Relaxed structures from a DFT study of a Si dangling bond (backed by two O and one Ge) near the interface of SiO2 on Ge(001)

They can include metastable forms and reference structures, such as a clean host or a free molecule. Learned potentials proposed many of the starting structures, and made any amorphous part.

A reaction's end (Ge96H4O71Si30, charge +1, net moment 1 μB), relaxed in r2SCAN:
201
Lattice="11.3532 0 0 0 11.3532 0 -0.0758 -0.4005 28.642" pbc="T T T"
O 8.23 7.921 0.029
O 11.342 5.734 0.364
Ge 9.6 10.455 0.366
O 5.693 11.204 0.387
Ge 6.983 6.9 0.805
Ge 10.293 4.389 0.864
Ge 3.677 3.696 1.04
Ge 4.511 10.062 1.037
Ge 6.677 1.161 1.063
Ge 2.024 1.866 1.087
Ge 1.21 6.732 1.154
H 10.559 9.261 1.224
Ge 8.444 5.452 2.146
Ge 8.421 0.014 2.33
Ge 0.082 2.765 2.287
Ge 5.657 8.344 2.297
Ge 2.884 -0.031 2.365
Ge 5.459 2.753 2.388
Ge -0.004 8.394 2.427
Ge 2.767 5.441 2.455
Ge 9.944 1.373 3.686
Ge 7.039 4.125 3.676
Ge 4.218 6.956 3.724
Ge 9.779 6.952 3.667
Ge 7.101 9.774 3.711
Ge 1.404 9.913 3.728
Ge 4.236 1.284 3.901
Ge 1.342 4.118 3.896
Ge 8.471 2.736 5.117
Ge 5.654 5.554 5.137
Ge 2.784 8.396 5.122
Ge 11.306 -0.072 5.15
Ge 11.251 5.599 5.164
Ge 8.472 8.379 5.163
Ge 5.691 11.19 5.186
Ge 2.788 2.701 5.267
Ge 1.35 1.301 6.628
Ge 7.089 1.297 6.572
Ge 4.238 4.151 6.594
Ge 9.845 4.171 6.572
Ge 1.353 7.002 6.57
Ge 7.039 6.975 6.575
Ge 4.204 9.802 6.566
Ge 9.905 9.814 6.556
Ge 5.649 2.713 7.993
Ge 11.284 2.755 7.981
Ge 2.79 5.569 7.979
Ge 8.447 5.572 8.008
Ge 5.614 8.381 7.975
Ge 11.307 8.415 8.008
Ge 2.782 11.219 7.995
Ge 8.487 11.226 7.982
Ge 4.209 1.287 9.401
Ge 9.888 1.32 9.381
Ge 1.371 4.147 9.408
Ge 7.052 4.139 9.422
Ge 4.206 6.979 9.403
Ge 9.876 6.986 9.427
Ge 1.366 9.83 9.434
Ge 7.031 9.808 9.381
Ge 5.619 -0.143 10.812
Ge 11.294 -0.065 10.814
Ge 2.785 2.7 10.82
Ge 8.473 2.701 10.809
Ge 5.616 5.553 10.818
Ge 11.31 5.561 10.83
Ge 2.805 8.407 10.81
Ge 8.435 8.415 10.826
Ge 7.055 1.266 12.206
Ge 4.219 4.11 12.223
Ge 9.903 4.093 12.227
Ge 1.393 7.007 12.211
Ge 7.009 6.989 12.247
Ge 9.832 9.901 12.203
Ge 1.361 1.304 12.281
Ge 4.199 9.812 12.264
Ge 11.308 8.517 13.518
Ge 5.658 2.66 13.611
Ge 2.81 5.547 13.6
Ge 8.453 5.519 13.57
Ge 2.757 -0.148 13.696
Ge 8.413 -0.102 13.719
Ge 11.297 2.704 13.727
Ge 5.58 8.387 13.712
Ge 9.93 7.003 14.806
Ge 7.08 4.076 15.006
Ge 4.198 1.291 15.05
Ge 1.35 4.229 15.072
Ge 4.138 6.967 15.12
Ge 1.346 9.782 15.137
Ge 9.843 1.297 15.179
Ge 6.984 9.795 15.151
Ge 0.379 6.192 16.2
Ge 3.053 3.022 16.312
Ge 5.486 5.315 16.337
Ge 8.711 8.469 16.272
Ge 2.23 7.865 16.368
Ge 5.543 -0.108 16.529
Ge 8.784 3.085 16.455
Ge 11.01 10.943 16.527
H 9.855 4.161 16.618
O 9.973 9.552 16.832
O 4.216 4.221 16.922
O 6.666 0.965 17.375
O 10.848 6.05 17.744
O 2.43 2.318 17.825
O 6.497 5.697 17.756
O 8.305 7.663 17.779
H 2.513 8.184 17.832
O 4.585 10.436 17.808
O 8.349 2.736 18.146
O 5.738 8.115 18.09
O 11.238 0.031 18.236
Si 6.957 7.094 18.442
Si 7.033 1.928 18.626
O 1.271 4.511 18.7
Si 5.154 9.38 18.908
O 5.828 2.933 18.974
Si 2.179 3.25 19.119
Si 0.135 5.565 19.145
O 8.91 10.555 19.362
Si 10.516 10.723 19.536
O 3.527 3.866 19.729
O 11.058 9.232 19.835
O 6.35 10.01 19.77
O 0.795 6.843 19.889
O 4.012 8.832 19.894
O 7.274 1.102 19.987
O 7.259 7.017 20.05
Si 5.059 3.715 20.136
O 10.38 4.85 20.061
Si 7.598 10.897 20.233
O 1.502 2.408 20.321
O 5.586 5.205 20.371
Si 0.472 8.176 20.747
O 10.818 0.318 20.812
Si 6.86 5.84 21.101
O 9.537 2.59 21.211
O 8.049 4.759 21.223
Si 9.556 4.206 21.282
Si 3.374 8.381 21.301
O 1.836 8.868 21.285
O 3.348 6.76 21.466
O 5.172 3.011 21.594
O 1.635 4.541 21.832
O 7.825 10.64 21.808
Si 10.427 1.423 21.915
Si 1.583 2.893 21.871
O 11.017 7.695 22.076
Si 2.629 5.687 22.459
O 4.189 9.11 22.497
O 0.352 2.149 22.588
O 6.429 6.296 22.606
O 2.89 2.414 22.676
O 10.29 4.604 22.678
Si 4.24 3.277 22.894
O 9.641 0.672 23.119
Si 8.151 0.067 23.184
O 3.825 4.83 23.154
O 7.149 1.312 23.425
O 1.721 6.588 23.46
Si 0.314 7.407 23.537
O 4.841 0.143 23.582
Si 4.321 9.993 23.843
Si 9.892 5.133 24.142
O 8.298 5.292 24.111
Si 7.037 6.273 24.111
O 5.045 2.724 24.165
O 0.553 8.839 24.241
Si 5.765 1.285 24.25
O 10.626 6.545 24.418
O 7.53 7.778 24.407
O 7.922 10.364 24.395
O 2.87 10.136 24.519
O 5.438 9.318 24.815
Si 7.032 9.176 25.024
Si 1.596 9.506 25.257
O 10.229 4.127 25.372
O 6.132 5.737 25.371
O 6.067 1.041 25.834
O 8.297 2.46 26.071
O 0.82 10.642 26.131
O 2.147 8.351 26.253
Si 9.22 3.704 26.563
O 7.364 9.1 26.628
Si 6.879 2.08 26.773
Si 6.566 5.016 26.775
O 6.037 3.481 26.896
O 8.201 4.951 26.915
Si 8.608 8.461 27.446
Si 0.81 10.93 27.721
Si 2.381 8.424 27.839
O 9.972 3.261 27.919
O 1.713 0.871 28.054
O 6.003 5.851 28.057
O 7.239 1.465 28.218
O 3.879 8.917 28.174
H 3.961 3.676 28.256
O 10.706 -0.147 28.395
O 2.075 6.979 28.46
O 1.353 9.559 28.45

A reaction's end (Ge96H4O71Si30, charge +1, net moment 1 μB), relaxed in r2SCAN:
201
Lattice="11.3532 0 0 0 11.3532 0 -0.0758 -0.4005 28.642" pbc="T T T"
O 11.344 5.691 0.371
O 5.643 11.213 0.37
Ge 9.834 10.117 0.613
Ge 6.93 6.86 0.798
Ge 10.273 4.373 0.873
Ge 6.702 1.111 1.038
Ge 3.656 3.694 1.037
Ge 4.509 10.038 1.034
Ge 2.01 1.847 1.088
Ge 1.141 6.791 1.142
Ge 11.168 8.579 2.148
Ge 8.434 5.465 2.161
Ge 0.057 2.731 2.292
Ge 5.649 8.327 2.318
Ge 8.446 11.262 2.267
Ge 5.466 2.727 2.362
Ge 2.715 5.462 2.429
Ge 2.856 11.29 2.366
Ge 9.818 7.024 3.575
Ge 1.33 9.836 3.637
Ge 9.897 1.323 3.65
Ge 7.028 4.111 3.656
Ge 4.188 6.938 3.711
Ge 7.094 9.772 3.707
Ge 4.224 1.268 3.87
Ge 1.32 4.113 3.871
Ge 8.459 2.715 5.096
Ge 5.637 5.538 5.121
Ge 11.221 5.62 5.114
Ge 2.744 8.395 5.083
Ge 8.478 8.362 5.138
Ge 11.299 11.247 5.104
Ge 2.775 2.693 5.243
Ge 5.671 11.178 5.18
Ge 9.838 4.169 6.527
Ge 1.336 6.99 6.537
Ge 7.036 6.962 6.542
Ge 4.176 9.782 6.533
Ge 9.896 9.806 6.529
Ge 1.334 1.278 6.585
Ge 7.075 1.285 6.553
Ge 4.224 4.136 6.574
Ge 11.273 2.745 7.949
Ge 5.639 2.701 7.985
Ge 2.774 5.562 7.96
Ge 8.439 5.556 7.988
Ge 5.602 8.37 7.951
Ge 11.297 8.403 7.992
Ge 2.769 11.208 7.977
Ge 8.479 11.216 7.97
Ge 4.198 1.274 9.382
Ge 9.881 1.314 9.357
Ge 1.361 4.131 9.38
Ge 7.043 4.131 9.405
Ge 4.198 6.967 9.38
Ge 9.865 6.974 9.403
Ge 1.355 9.82 9.414
Ge 7.021 9.796 9.357
Ge 11.284 -0.073 10.806
Ge 2.777 2.691 10.811
Ge 8.469 2.695 10.802
Ge 5.608 5.545 10.813
Ge 11.305 5.549 10.816
Ge 2.799 8.398 10.799
Ge 8.425 8.404 10.815
Ge 5.613 11.201 10.807
Ge 7.052 1.259 12.195
Ge 4.213 4.099 12.214
Ge 9.902 4.086 12.216
Ge 1.387 6.994 12.194
Ge 7.003 6.982 12.24
Ge 9.822 9.889 12.189
Ge 1.355 1.296 12.268
Ge 4.193 9.801 12.251
Ge 11.3 8.501 13.515
Ge 5.653 2.651 13.62
Ge 2.806 5.54 13.602
Ge 8.451 5.512 13.571
Ge 2.752 -0.157 13.689
Ge 8.412 -0.109 13.72
Ge 11.295 2.696 13.728
Ge 5.577 8.385 13.715
Ge 9.925 6.993 14.812
Ge 4.189 1.276 15.049
Ge 7.088 4.066 15.007
Ge 1.342 4.227 15.072
Ge 4.139 6.959 15.119
Ge 1.347 9.765 15.123
Ge 9.848 1.285 15.177
Ge 6.978 9.799 15.152
Ge 0.375 6.19 16.22
Ge 3.049 3.016 16.315
Ge 5.499 5.311 16.346
Ge 8.702 8.467 16.281
Ge 2.237 7.861 16.375
Ge 5.537 -0.104 16.549
Ge 8.797 3.077 16.458
Ge 11.021 10.926 16.526
H 9.875 4.147 16.614
O 9.969 9.546 16.83
O 4.23 4.206 16.899
O 6.639 1.007 17.369
O 2.438 2.335 17.837
O 6.492 5.687 17.776
O 10.845 6.054 17.761
O 8.278 7.672 17.785
H 2.53 8.195 17.834
O 4.596 10.435 17.833
O 8.37 2.724 18.146
O 5.701 8.087 18.124
O 11.297 0.004 18.226
Si 6.943 7.089 18.465
Si 7.035 1.948 18.632
O 1.25 4.506 18.723
Si 5.172 9.382 18.935
O 5.864 2.987 18.985
Si 2.204 3.274 19.133
Si 0.135 5.582 19.171
O 8.952 10.612 19.334
Si 10.556 10.743 19.542
O 3.555 3.939 19.682
O 6.42 9.995 19.729
O 0.814 6.868 19.884
O 11.064 9.248 19.878
O 7.262 1.106 19.982
O 4.056 8.889 19.973
Si 5.068 3.75 20.145
O 10.377 4.896 20.101
O 7.272 7.021 20.066
Si 7.637 10.909 20.217
O 1.583 2.413 20.348
O 5.598 5.227 20.442
O 10.86 0.364 20.793
Si 0.497 8.186 20.771
O 9.549 2.617 21.216
Si 6.877 5.873 21.154
Si 9.565 4.232 21.322
O 8.056 4.781 21.275
O 1.858 8.884 21.306
Si 3.397 8.399 21.359
O 3.369 6.775 21.477
O 5.135 2.991 21.574
O 1.671 4.554 21.838
O 7.875 10.638 21.784
Si 10.445 1.448 21.911
Si 1.613 2.907 21.898
O 11.055 7.681 22.096
Si 2.666 5.696 22.474
O 0.363 2.177 22.589
O 6.469 6.372 22.649
O 4.185 9.082 22.598
O 2.893 2.431 22.744
O 10.301 4.612 22.719
Si 4.258 3.279 22.91
O 9.669 0.676 23.103
Si 8.182 0.063 23.17
O 3.868 4.839 23.157
O 7.171 1.303 23.39
O 1.763 6.586 23.483
O 4.855 0.145 23.562
Si 0.357 7.408 23.56
Si 4.343 10.01 23.916
O 8.319 5.345 24.146
Si 5.795 1.276 24.228
O 5.097 2.727 24.154
Si 9.907 5.154 24.183
Si 7.047 6.313 24.172
O 0.61 8.847 24.24
O 10.673 6.551 24.447
O 7.96 10.366 24.376
O 7.521 7.801 24.55
O 2.898 10.185 24.603
O 5.478 9.388 24.905
Si 7.078 9.238 25.121
Si 1.622 9.501 25.297
O 10.224 4.143 25.41
O 6.118 5.718 25.385
O 6.092 1.007 25.805
O 8.295 2.45 26.059
O 2.196 8.319 26.248
O 0.794 10.577 26.197
Si 9.2 3.693 26.581
H 9.623 7.879 26.632
O 7.487 9.27 26.702
Si 6.879 2.055 26.756
Si 6.532 4.979 26.786
O 6.01 3.44 26.865
O 8.164 4.919 26.942
Si 8.639 8.494 27.546
Si 2.443 8.355 27.834
Si 0.817 10.861 27.792
O 9.943 3.234 27.937
O 1.687 0.845 28.064
O 5.933 5.767 28.083
O 7.226 1.46 28.207
H 3.935 3.652 28.246
O 3.951 8.806 28.189
O 2.082 6.915 28.436
O 1.467 9.512 28.476
O 10.757 -0.309 28.559
O 8.056 7.444 28.613

A reaction's end (Ge96H4O71Si30, charge +1, net moment 1 μB), relaxed in r2SCAN:
201
Lattice="11.3532 0 0 0 11.3532 0 -0.0758 -0.4005 28.642" pbc="T T T"
H 10.237 9.054 0.065
Ge 9.491 10.387 0.126
O 0.128 5.654 0.345
O 6.165 10.744 0.409
Ge 6.89 6.955 0.842
Ge 10.35 4.399 0.882
Ge 3.698 3.655 1.021
Ge 6.913 1.093 1.12
Ge 2.005 1.859 1.079
Ge 4.548 9.924 1.118
Ge 1.212 6.793 1.161
Ge 8.543 5.575 2.11
Ge 5.503 2.68 2.349
Ge 0.099 2.752 2.331
Ge 8.683 11.197 2.325
Ge 2.943 -0.015 2.36
Ge 2.797 5.439 2.425
Ge 11.296 8.451 2.389
Ge 5.615 8.229 2.475
Ge 7.126 4.122 3.586
Ge 10.029 1.312 3.732
Ge 9.903 6.948 3.721
Ge 7.167 9.741 3.719
Ge 1.484 9.81 3.708
Ge 4.297 1.258 3.919
Ge 1.397 4.11 3.895
Ge 4.188 6.854 3.85
Ge 8.522 2.711 5.09
Ge 5.723 5.469 5.149
Ge 11.303 5.545 5.208
Ge 8.532 8.337 5.183
Ge 2.82 8.361 5.198
Ge 0.07 11.221 5.156
Ge 5.753 11.154 5.199
Ge 2.839 2.683 5.268
Ge 1.423 1.262 6.641
Ge 7.138 1.282 6.57
Ge 4.292 4.102 6.618
Ge 9.898 4.11 6.589
Ge 7.097 6.924 6.581
Ge 1.38 6.965 6.616
Ge 4.275 9.761 6.595
Ge 9.969 9.784 6.561
Ge -0.016 2.7 7.996
Ge 5.697 2.67 8.02
Ge 2.842 5.533 7.997
Ge 8.502 5.522 8.018
Ge 5.677 8.333 7.994
Ge -0.015 8.379 8.042
Ge 2.849 11.184 8.015
Ge 8.543 11.203 7.975
Ge 4.259 1.248 9.43
Ge 9.932 1.28 9.394
Ge 1.419 4.105 9.418
Ge 7.096 4.107 9.44
Ge 4.253 6.947 9.417
Ge 9.912 6.941 9.45
Ge 1.415 9.797 9.445
Ge 7.09 9.777 9.386
Ge -0.019 -0.105 10.822
Ge 2.828 2.664 10.84
Ge 8.516 2.663 10.821
Ge 0.003 5.519 10.844
Ge 5.658 5.526 10.835
Ge 2.849 8.37 10.823
Ge 8.474 8.377 10.842
Ge 5.671 11.171 10.83
Ge 7.093 1.24 12.227
Ge 4.259 4.085 12.236
Ge 9.943 4.053 12.239
Ge 1.433 6.971 12.223
Ge 9.875 9.862 12.208
Ge 1.39 1.268 12.288
Ge 7.041 6.964 12.272
Ge 4.244 9.774 12.276
Ge -0.01 8.479 13.526
Ge 5.697 2.65 13.63
Ge 2.846 5.514 13.618
Ge 8.489 5.482 13.575
Ge 2.783 -0.192 13.689
Ge 8.452 -0.145 13.72
Ge -0.026 2.66 13.744
Ge 5.615 8.367 13.749
Ge 9.953 6.97 14.805
Ge 4.205 1.272 15.02
Ge 7.13 4.061 15.039
Ge 1.374 4.193 15.081
Ge 4.167 6.936 15.143
Ge 1.383 9.736 15.143
Ge 9.871 1.242 15.188
Ge 7.031 9.784 15.186
Ge 0.386 6.146 16.207
Ge 3.074 2.986 16.318
Ge 8.735 8.413 16.299
Ge 5.528 5.301 16.37
Ge 2.243 7.815 16.384
Ge 5.56 -0.077 16.501
Ge 8.824 3.031 16.473
Ge 11.033 10.878 16.523
H 9.927 4.072 16.632
O 10.026 9.467 16.85
O 4.273 4.164 16.877
O 6.543 1.088 17.394
O 10.809 5.978 17.723
O 4.571 10.431 17.725
O 8.336 7.579 17.798
H 2.523 8.142 17.844
O 2.475 2.337 17.862
O 6.439 5.692 17.855
O 5.81 8.158 18.056
O 11.24 -0.028 18.231
O 8.372 2.704 18.164
Si 6.965 7.094 18.483
Si 6.995 2.006 18.651
O 1.169 4.441 18.772
Si 5.126 9.39 18.841
O 5.899 3.114 19.032
Si 2.229 3.291 19.144
Si 0.056 5.54 19.157
O 8.812 10.646 19.264
Si 10.421 10.733 19.506
O 3.549 4.08 19.606
O 3.925 8.787 19.719
O 0.694 6.857 19.85
O 6.251 10.054 19.775
O 10.836 9.219 19.892
O 7.169 1.143 20
O 10.289 4.889 20.107
O 7.238 7.062 20.101
Si 5.029 3.84 20.158
Si 7.521 10.938 20.193
O 1.725 2.397 20.394
O 5.546 5.292 20.586
O 10.739 0.379 20.74
Si 0.359 8.178 20.721
Si 3.273 8.444 21.149
O 1.735 8.922 21.133
Si 6.851 5.949 21.231
O 9.457 2.634 21.251
Si 9.503 4.248 21.354
O 8.008 4.834 21.352
O 3.278 6.84 21.428
O 4.977 2.999 21.544
O 7.825 10.648 21.748
O 1.638 4.58 21.828
Si 10.381 1.453 21.882
Si 1.599 2.928 21.922
O 11.002 7.677 22.097
O 4.077 9.318 22.237
Si 2.621 5.749 22.441
O 0.316 2.18 22.527
O 10.266 4.617 22.744
O 6.499 6.489 22.738
O 2.814 2.517 22.895
Si 4.201 3.349 22.924
Si 8.147 0.064 23.133
O 9.641 0.658 23.088
O 3.846 4.924 23.127
O 7.16 1.325 23.361
O 4.796 0.258 23.492
O 1.731 6.626 23.472
Si 0.315 7.423 23.557
Si 4.255 10.097 23.63
O 5.123 2.823 24.126
Si 5.771 1.347 24.174
Si 9.893 5.163 24.212
O 8.306 5.368 24.211
O 0.548 8.862 24.241
Si 7.042 6.342 24.271
O 7.897 10.351 24.325
O 2.84 10.195 24.378
O 10.659 6.558 24.468
O 5.38 9.284 24.454
O 7.502 7.804 24.782
Si 6.895 9.275 24.988
Si 1.616 9.574 25.2
O 10.219 4.147 25.437
O 6.108 5.689 25.456
O 6.059 1.053 25.752
O 8.303 2.447 26.097
O 0.863 10.732 26.05
O 2.22 8.467 26.226
Si 9.212 3.694 26.618
O 6.781 9.621 26.565
Si 6.874 2.035 26.745
Si 6.545 4.967 26.857
O 6.034 3.419 26.95
O 8.178 4.916 27.005
Si 0.717 -0.361 27.638
Si 2.364 8.514 27.824
O 1.573 0.949 28.05
O 9.961 3.228 27.968
O 10.534 -0.152 28.112
O 7.185 1.286 28.145
Si 7.225 9.49 28.073
H 3.963 3.623 28.231
O 5.948 5.725 28.171
O 3.889 8.953 28.202
O 2.043 7.076 28.448
O 1.34 9.665 28.398
O 7.41 7.979 28.579

A reaction's end (Ge96H4O71Si30, charge +1, net moment 1 μB), relaxed in HSE06:
201
Lattice="11.3532 0 0 0 11.3532 0 -0.0758 -0.4005 28.642" pbc="T T T"
O 11.324 5.702 0.389
O 5.63 11.212 0.388
Ge 9.847 10.113 0.611
Ge 6.923 6.866 0.8
Ge 10.27 4.378 0.881
Ge 6.694 1.107 1.035
Ge 3.654 3.688 1.041
Ge 4.506 10.033 1.046
Ge 2.005 1.845 1.093
Ge 1.139 6.793 1.131
Ge 11.173 8.579 2.15
Ge 8.43 5.47 2.16
Ge 0.053 2.732 2.294
Ge 5.645 8.321 2.33
Ge 8.445 11.258 2.258
Ge 5.463 2.721 2.367
Ge 2.712 5.464 2.422
Ge 2.85 11.286 2.369
Ge 9.89 1.322 3.646
Ge 9.816 7.026 3.573
Ge 1.326 9.836 3.642
Ge 7.024 4.112 3.654
Ge 4.179 6.935 3.716
Ge 7.095 9.771 3.706
Ge 4.218 1.265 3.873
Ge 1.318 4.116 3.869
Ge 8.454 2.714 5.092
Ge 5.631 5.534 5.12
Ge 11.215 5.621 5.111
Ge 2.737 8.393 5.086
Ge 8.476 8.36 5.14
Ge 11.291 11.248 5.102
Ge 2.77 2.694 5.241
Ge 5.669 11.174 5.179
Ge 7.07 1.285 6.55
Ge 9.833 4.167 6.522
Ge 1.329 6.988 6.537
Ge 7.031 6.959 6.539
Ge 4.172 9.779 6.531
Ge 9.891 9.805 6.529
Ge 1.328 1.276 6.582
Ge 4.219 4.134 6.573
Ge 11.265 2.743 7.946
Ge 5.595 8.366 7.95
Ge 5.633 2.698 7.983
Ge 2.767 5.558 7.958
Ge 8.433 5.552 7.985
Ge 11.29 8.401 7.992
Ge 2.763 11.204 7.973
Ge 8.472 11.213 7.968
Ge 4.191 1.27 9.377
Ge 9.874 1.31 9.355
Ge 1.354 4.127 9.376
Ge 7.036 4.127 9.403
Ge 4.191 6.963 9.377
Ge 9.858 6.97 9.399
Ge 1.348 9.817 9.411
Ge 7.012 9.793 9.353
Ge 11.276 -0.078 10.804
Ge 2.768 2.686 10.806
Ge 8.46 2.69 10.801
Ge 5.6 5.541 10.811
Ge 11.296 5.543 10.811
Ge 2.79 8.392 10.795
Ge 8.416 8.399 10.809
Ge 5.603 11.196 10.805
Ge 7.042 1.254 12.194
Ge 4.204 4.09 12.209
Ge 9.895 4.082 12.211
Ge 1.378 6.986 12.19
Ge 6.994 6.98 12.234
Ge 4.181 9.796 12.247
Ge 9.812 9.883 12.184
Ge 1.348 1.292 12.264
Ge 11.289 8.491 13.509
Ge 5.639 2.643 13.618
Ge 2.794 5.53 13.595
Ge 8.442 5.508 13.563
Ge 2.739 -0.166 13.687
Ge 8.401 -0.117 13.715
Ge 11.285 2.69 13.722
Ge 5.565 8.38 13.707
Ge 9.917 6.984 14.809
Ge 4.175 1.266 15.049
Ge 7.077 4.066 14.996
Ge 1.332 4.216 15.067
Ge 4.13 6.95 15.104
Ge 1.33 9.755 15.115
Ge 6.964 9.794 15.146
Ge 9.843 1.275 15.166
Ge 0.368 6.177 16.217
Ge 3.034 3.004 16.317
Ge 5.484 5.306 16.337
Ge 8.685 8.457 16.27
Ge 8.788 3.071 16.437
Ge 2.228 7.851 16.359
Ge 11.004 10.911 16.52
Ge 5.531 -0.106 16.553
H 9.872 4.142 16.576
O 9.929 9.557 16.813
O 4.224 4.19 16.862
O 6.622 1.013 17.365
O 2.431 2.344 17.846
O 6.451 5.69 17.775
O 10.858 6.039 17.764
O 8.258 7.639 17.756
H 2.527 8.185 17.818
O 4.603 10.434 17.839
O 8.359 2.727 18.119
O 5.703 8.095 18.132
O 11.294 -0.017 18.213
Si 6.929 7.08 18.461
Si 7.037 1.948 18.624
O 1.245 4.498 18.753
Si 5.177 9.387 18.944
O 5.871 2.978 19.003
Si 2.222 3.283 19.145
Si 0.14 5.587 19.18
O 8.965 10.595 19.347
Si 10.566 10.745 19.542
O 3.575 3.972 19.646
O 6.425 10.002 19.731
O 0.815 6.879 19.881
O 11.081 9.261 19.9
O 7.289 1.101 19.964
O 4.067 8.893 19.984
O 10.386 4.917 20.122
O 7.27 7.01 20.056
Si 5.068 3.748 20.15
Si 7.647 10.907 20.215
O 1.651 2.412 20.376
O 5.618 5.209 20.473
O 10.869 0.391 20.77
Si 0.511 8.19 20.78
O 9.563 2.635 21.222
Si 6.894 5.876 21.163
Si 9.58 4.246 21.34
O 8.077 4.797 21.294
O 1.873 8.886 21.309
Si 3.41 8.407 21.371
O 3.383 6.785 21.502
O 5.083 2.977 21.569
O 7.876 10.644 21.782
Si 10.456 1.459 21.9
Si 1.635 2.91 21.921
O 1.7 4.555 21.852
O 11.08 7.683 22.108
Si 2.683 5.701 22.493
O 0.371 2.182 22.582
O 4.194 9.099 22.603
O 10.312 4.616 22.739
O 6.494 6.388 22.654
O 2.884 2.442 22.812
Si 4.256 3.283 22.928
O 9.681 0.675 23.083
Si 8.197 0.064 23.163
O 3.884 4.846 23.175
O 7.187 1.301 23.393
O 1.774 6.582 23.499
O 4.863 0.163 23.562
Si 0.376 7.411 23.572
Si 4.357 10.028 23.917
O 5.128 2.74 24.149
Si 5.811 1.285 24.226
Si 9.919 5.166 24.198
O 8.335 5.366 24.159
Si 7.061 6.326 24.178
O 0.632 8.85 24.245
O 7.982 10.368 24.366
O 10.691 6.558 24.458
O 7.524 7.812 24.56
O 2.914 10.2 24.605
O 5.496 9.412 24.9
Si 7.093 9.254 25.119
Si 1.641 9.514 25.298
O 10.226 4.155 25.427
O 6.132 5.729 25.388
O 6.101 1.019 25.803
O 8.298 2.458 26.073
O 2.22 8.337 26.246
O 0.81 10.586 26.193
Si 9.201 3.701 26.592
H 9.6 7.844 26.646
O 7.509 9.298 26.695
Si 6.878 2.066 26.759
Si 6.535 4.984 26.787
O 6.011 3.449 26.86
O 8.164 4.923 26.951
Si 8.635 8.502 27.551
Si 2.445 8.356 27.833
Si 0.824 10.866 27.787
O 9.936 3.243 27.949
O 1.683 0.851 28.07
O 5.939 5.763 28.087
O 7.202 1.471 28.211
H 3.935 3.641 28.247
O 3.948 8.781 28.219
O 2.054 6.918 28.414
O 10.764 -0.32 28.549
O 1.478 9.521 28.47
O 8.012 7.497 28.634
